DFT results

Q: What does r2SCAN+rVV10 give for Pca2₁ ZrO$_{2}$ with 18.8% Tb on cation sites, compensated by vacancies on 4.69% of O sites (no applied stress, one SQS realization with cell contents Zr$_{26}$Tb$_{6}$O$_{61}$) (remark: the polar phase is strongly distorted; a more distorted form of the stress-free polar phase is lower)?
A: The average QTAIM atomic charge of Tb is 2.19 e, the average QTAIM atomic charge of Zr is 2.68 e and the average QTAIM atomic charge of O is -1.36 e.

Task: estimate the r2SCAN+rVV10 result for KNbO$_{3}$ in its perovskite form ((110) film, +2% biaxial epitaxial strain, Cm phase, a$_{pc}$ ≤ b$_{pc}$) (remark: not checked against measurements; functionals give different space groups; one mode may be slightly unstable).
Answer: a 4.021 Å, lattice constant b 4.023 Å, lattice parameter c 4.087 Å, volume per formula unit 66.07 Å3, average cation–anion–cation bond angle between linked octahedra 170.3 ° and largest departure of a unit-cell angle from 90° 1.9 °

Task: estimate the r2SCAN + Landauer transport result for Co substituting for Si at the (101) twin boundary in C54 TiSi2 (2.49 solute atoms per nm², with a the shortest axis and c the longest) (remark: this method missed its lab check on pure metals' clean boundaries; the functionals differ widely on the added resistance; what a magnetic solute adds depends strongly on the functional; the functionals differ on the solute's moment; may not be converged).
Answer: spin-up channel area-specific resistance 2.35 fΩ m² and spin-down resistance-area product 2.88 fΩ m²

Q: What does harmonic transition-state theory on r2SCAN+rVV10//rev-vdW-DF2 give for CH$_{3}$CH$_{2}$OH* decomposition to CH$_{3}$CH$_{2}$O* and H* on the (110) face of molybdenum carrying 2.3 acetylacetonate groups per square nanometer (1.75 nm² cell, acac: acetylacetonate) (remark: the same calculation in rev-vdW-DF2 missed its lab check on clean surfaces' barriers; the layer has a lower arrangement that the search missed; the barrier may be too high, as the path starts above the reactants' lowest state)?
A: The log10 k$_{fwd}$ (s⁻¹) at 200 °C is 7.9, the log10 k$_{fwd}$ (s⁻¹) at 300 °C is 8.8, the log10 k$_{fwd}$ (s⁻¹) at 400 °C is 9.5 and the common logarithm of the rate constant of the back reaction in s⁻¹ per site, at 300 °C and unit coverages is -5.9.

Task: estimate the PBE0-D3(BJ) on r2SCAN+rVV10 geometries result for one N2 molecule in Hf$_{2}$Si$_{2}$O$_{5}$N$_{2}$ glass (at one cell's bottleneck, in a ring of 1 Hf, 5 Si, 4 N and 2 O atoms, centred 2.15 Å from the nearest atom of the undisturbed glass, closest contact N to O 2.32 Å) (remark: not checked against measurements; a learned potential made the glass; for the intact gas, which may also react with the glass).
Answer: activation energy of permeability (peak of the lowest-barrier path across the glass, gas-phase reference) 2.46 eV and E$_{a}$ for diffusion (highest transition state on the easiest route through the glass vs. the most stable site) 2.16 eV

Task: estimate the optB88-vdW//rev-vdW-DF2 result for the reaction PtF2* + H* → PtF* + HF* on Pt(111) (remark: this method puts whole depositions too far uphill).
Answer: ΔE$_{rxn}$ (species adsorbed separately) -0.49 eV

Q: What does PBEsol ΔSCF on r2SCAN geometries give for a defect pair of a N-on-B antisite and a B-on-N antisite in h-BN (space group P6$_{3}$/mmc) (at the measured lattice, charge 0, atom: N with 2 B at 1.34 to 1.47 Å and 1 N at 1.43 Å, part of the defect) (remark: such values missed their lab check)?
A: The N 1s core-level shift relative to the perfect crystal is 1.07 eV.

Task: estimate the RPBE on r2SCAN geometries result for Sn on Ti's site in Ti2AlN (space group P63/mmc) (remark: not checked against measurements).
Answer: Sn impurity formation energy, referenced to bulk Sn and bulk Ti 3.76 eV